{"compound": "orthorhombic Na₂MnRhF₇", "space_group": "No. 74", "method": "PBE+U", "magnetization M [μ_B/atom]": 0.00}
{"compound": "NdMn2Si2", "space_group": "I4/mmm", "system": "-2% uniaxial strain along [001]", "method": "PBEsol", "magnetization M [μ_B/atom]": 1.30, "experimental value": "unstrained NdMn2Si2 (ThCr2Si2 type, I4/mmm): saturation moment per atom = 1.03 μB (powder, 4.2 K, at 20 kOe, Faraday method)"}
{"compound": "NaAg2NiF6", "space_group": "P1", "method": "r2SCAN", "magnetization M [μ_B/atom]": 0.30}
{"compound": "trigonal LiCrS₂", "space_group": "No. 164", "method": "LDA", "remark": "not the ground state", "magnetization M [μ_B/atom]": 0.75}
{"compound": "rhombohedral CdMnS₂", "space_group": "No. 166", "method": "PBEsol", "magnetization M [μ_B/atom]": 0.00}
{"compound": "MnVN2", "space_group": "R-3m", "system": "-3% uniaxial strain along [11-20], other dimensions held", "method": "PBE", "magnetization M [μ_B/atom]": 0.78}
{"compound": "RbFe11O17", "space_group": "R3m", "method": "PBE+U", "magnetization M [μ_B/atom]": 0.17}
{"compound": "cubic IrCoCuAl", "space_group": "No. 216", "method": "PBEsol", "magnetization M [μ_B/atom]": 0.26}
{"compound": "monoclinic EuFe₃Al₉", "space_group": "No. 12", "method": "PBE+U", "magnetization M [μ_B/atom]": 0.28}
{"compound": "trigonal HfVTiO₆", "space_group": "No. 156", "system": "at 10 GPa", "method": "HSE06", "magnetization M [μ_B/atom]": 0.11}
{"compound": "orthorhombic MnNi₂Zn", "space_group": "No. 47", "system": "+1.5% shear strain between [010] and [100]", "method": "PBE+rVV10L", "magnetization M [μ_B/atom]": 1.08}
{"compound": "cubic TaCoW₂", "space_group": "No. 216", "method": "r²SCAN+rVV10", "remark": "not the ground state", "magnetization M [μ_B/atom]": 0.45}
{"compound": "orthorhombic Mn₂Fe₃O₈", "space_group": "No. 64", "method": "r2SCAN", "magnetization M [μ_B/atom]": 0.61}
{"compound": "orthorhombic RuFe₄", "space_group": "No. 69", "system": "+5.4% shear strain between [001] and [100]", "method": "PBEsol", "magnetization M [μ_B/atom]": 1.96}
{"compound": "nickel", "method": "r2SCAN", "magnetization M [μ_B/atom]": 0.76, "experimental value": "saturation moment per atom = 0.62 μB (0 K)"}
{"compound": "MnFeCo2", "space_group": "I-4m2", "system": "on the lattice of MnFePt2", "method": "PBEsol", "magnetization M [μ_B/atom]": 0.63}
{"compound": "tetragonal Fe₂Mn", "space_group": "No. 139", "system": "-4.5% uniaxial strain along [110], other dimensions held", "method": "PBEsol", "remark": "doubtful", "magnetization M [μ_B/atom]": 0.60}
{"compound": "hexagonal MnNiP", "space_group": "No. 189", "method": "r2SCAN", "magnetization M [μ_B/atom]": 0.95}
{"compound": "Bi2AlRuO6", "space_group": "R3", "method": "PBE", "magnetization M [μ_B/atom]": 0.10}
{"compound": "orthorhombic CdCoO₂", "space_group": "No. 47", "method": "LDA (VWN)", "magnetization M [μ_B/atom]": 0.00}
{"compound": "tetragonal Cr₄MnFeB₄", "space_group": "No. 83", "method": "WC", "magnetization M [μ_B/atom]": 0.29}
{"compound": "hexagonal CsVBr₃", "space_group": "No. 194", "system": "+4.5% biaxial strain in the (10-10) plane", "method": "RPBE", "remark": "not the ground state", "magnetization M [μ_B/atom]": 0.60}
{"compound": "tetragonal MnFeSe₂", "space_group": "No. 115", "method": "rev-vdW-DF2", "magnetization M [μ_B/atom]": 0.76}
{"compound": "hexagonal Li₂Fe₃TeO₈", "space_group": "No. 186", "system": "+1.5% biaxial strain in the (0001) plane", "method": "PBE", "magnetization M [μ_B/atom]": 0.97}
{"compound": "orthorhombic VSnS₄", "space_group": "No. 65", "system": "on the lattice of NbSnS4", "method": "PBEsol", "magnetization M [μ_B/atom]": 0.17}
{"compound": "rock-salt CrN", "space_group": "Fm-3m", "method": "PBEsol", "remark": "not the ground state", "magnetization M [μ_B/atom]": 0.98}
{"compound": "trigonal AgHgVF₆", "space_group": "No. 163", "method": "PBE+U", "magnetization M [μ_B/atom]": 0.22}
{"compound": "monoclinic VPtSSe₃", "space_group": "No. 6", "method": "PBE", "magnetization M [μ_B/atom]": 0.16}
{"compound": "orthorhombic ReFePtNi", "space_group": "No. 47", "method": "PBE", "remark": "not the ground state", "magnetization M [μ_B/atom]": 0.56}
{"compound": "MnMgSSe", "system": "freestanding sheet", "method": "LDA", "remark": "not the ground state", "magnetization M [μ_B/atom]": 1.25}
{"compound": "CrCoBr4", "space_group": "Cmmm", "method": "RPBE", "magnetization M [μ_B/atom]": 0.63}
{"compound": "WMoCo5Ir", "space_group": "Amm2", "method": "PBEsol", "magnetization M [μ_B/atom]": 0.18}